[DD-r²SCAN + one-dimensional multiphonon theory with HSE06 coupling] InGaZnO4 (IGZO) (space group P2/m), Sn–vacancy defect pair (Sn_Ga–V_O), ordered cation arrangement, at the O site with 2 Ga and 2 Zn nearest neighbours, mean distance 1.99 Å, net magnetization 0 μB in charge state +3 and 1 μB in charge state +2, metastable structure in charge state +3 (remark: one charge is never the lowest (negative U); the pair isn't bound at some charges; from an extrapolated curve; near or past the s-wave limit, so it only shows fast capture; such values missed their lab check badly, and real capture can be far faster): direct multiphonon-emission cross section for conduction-band electron capture at 300 K, q = +3 = 1.6e-14 cm²
[optB88-vdW//rev-vdW-DF2] NbCp(CO)4 adsorbed on Si-terminated NbSi2(10-12) (remark: the same calculation in rev-vdW-DF2 missed its lab check on binding energies; some starts fell apart, so it may be short-lived): Gibbs adsorption energy within the harmonic approximation at 200 °C and 10 Pa = 0.03 eV, Gibbs adsorption energy within the harmonic approximation at 300 °C and 10 Pa = 0.35 eV, Gibbs adsorption energy within the harmonic approximation at 400 °C and 10 Pa = 0.66 eV